Simulation summary

[HSE06] orthorhombic Zr3Pt3ZnAl2 (010) surface [Amm2], 12.2 Å slab: average DOS within approximately ±0.2 eV of the Fermi level = 0.466 states/eV per atom
[r2SCAN] tetragonal ZrPd2In [P4/mmm]: average DOS within approximately ±0.2 eV of the Fermi level = 0.564 states/eV per atom, mean Fermi velocity ⟨vF⟩ = 3.907 10⁵ m/s
[r2SCAN] rhombohedral niobium disulphide (NbS2) [R3m], nanosheet, 2-layer slab: average DOS within approximately ±0.2 eV of the Fermi level = 0.615 states/eV per atom
[PBEsol] tetragonal ordered Mg0.75Zn0.25Au (110) surface [P4/mmm], 9.2 Å slab: average DOS within approximately ±0.2 eV of the Fermi level = 0.320 states/eV per atom
[PBEsol] La3AuGa3Ge2 [P-62m], (10-10) surface, 6.3 Å film: average DOS within approximately ±0.2 eV of the Fermi level = 0.423 states/eV per atom
[WC] orthorhombic V5MnRu6 (010) surface [Cmmm], 18.9 Å slab (remark: not the ground state): average DOS within approximately ±0.2 eV of the Fermi level = 1.003 states/eV per atom, degree of spin polarisation around EF = 8.77 %, largest on-site spin moment = 3.293 μB
[PBEsol] monoclinic In3Se4 [C2/m]: average DOS within approximately ±0.2 eV of the Fermi level = 0.213 states/eV per atom
[r2SCAN] cubic TaRu2Fe (110) surface [Fm-3m], 8.6 Å slab: average DOS within approximately ±0.2 eV of the Fermi level = 0.690 states/eV per atom, degree of spin polarisation around EF = -12.24 %, largest on-site spin moment = 3.391 μB
[SG4] rhombohedral ordered Mg1.5Zn1.5La (11-20) surface [R3m], 12.5 Å slab: average DOS within approximately ±0.2 eV of the Fermi level = 0.646 states/eV per atom
[HSE06] Ba2SrMg [P4/mmm], (110) surface, 18.3 Å film (remark: doubtful): average DOS within approximately ±0.2 eV of the Fermi level = 1.131 states/eV per atom
[PBEsol] cubic NiAlP (110) surface [F-43m], 15.4 Å slab: average DOS within approximately ±0.2 eV of the Fermi level = 0.214 states/eV per atom
[HISS] monoclinic Lu5Ir2 (001) surface [C2/c], 10.4 Å slab: average DOS within approximately ±0.2 eV of the Fermi level = 0.683 states/eV per atom
[r²SCAN+SOC] cubic CaScZnGa (110) surface [F-43m], 9.7 Å slab: average DOS within approximately ±0.2 eV of the Fermi level = 0.611 states/eV per atom
[HSE06] tetragonal MoCu4 (110) surface [I4/mmm], 7.2 Å slab: average DOS within approximately ±0.2 eV of the Fermi level = 0.459 states/eV per atom
[r2SCAN] Co3PtCu3 [R3m], (11-20) surface, 5.1 Å film: average DOS within approximately ±0.2 eV of the Fermi level = 0.563 states/eV per atom, largest on-site spin moment = 2.143 μB
[PBEsol] rhombohedral manganese metal (Mn) [R-3m]: average DOS within approximately ±0.2 eV of the Fermi level = 1.378 states/eV per atom, mean Fermi velocity ⟨vF⟩ = 2.954 10⁵ m/s
[mTASK] orthorhombic W2Mo (010) surface [Cmcm], 13.3 Å slab: average DOS within approximately ±0.2 eV of the Fermi level = 0.546 states/eV per atom
[SOGGA] monoclinic Na6MgSn2 (001) surface [C2/m], 9.2 Å slab: average DOS within approximately ±0.2 eV of the Fermi level = 0.135 states/eV per atom
[r2SCAN] rhombohedral Sc4RhPd2Ga (10-10) surface [R-3m], 4.0 Å slab: average DOS within approximately ±0.2 eV of the Fermi level = 0.670 states/eV per atom
[HSE06] monoclinic Mg3La4Co2 (110) surface [P2/m], 13.2 Å slab: average DOS within approximately ±0.2 eV of the Fermi level = 0.603 states/eV per atom
[vdW-DF-C09] tetragonal Sr4AuGa [P4/mmm]: average DOS within approximately ±0.2 eV of the Fermi level = 0.883 states/eV per atom
[r²SCAN+SOC] CrRu2 [C2/m], (001) surface, 6.0 Å film (remark: doubtful): average DOS within approximately ±0.2 eV of the Fermi level = 1.087 states/eV per atom, largest on-site spin moment = 2.925 μB, largest absolute orbital contribution to an atom's magnetic moment = 0.028 μB
[HSE06] orthorhombic La2RhSn4 (010) surface [Amm2], 4.6 Å slab: average DOS within approximately ±0.2 eV of the Fermi level = 0.461 states/eV per atom
[vdW-DF3-opt2] HfPd2Cu, thin film exposing the (100) face, film thickness ca. 8 Å, Miller indices {110} in the underlying tetragonal lattice, Li substitution at the outermost Cu positions: average DOS within approximately ±0.2 eV of the Fermi level = 0.806 states/eV per atom